Simulation summary

We ran PET-OMAD-S (machine-learned potential) on ordered Zr0.5Ti0.5O2 (Cm, no. 8) (-0.8% [010] uniaxial strain) and found that its energy relative to the unstrained cell is 0.487 meV/atom and its uniaxial stress, positive in tension is -1.418 GPa.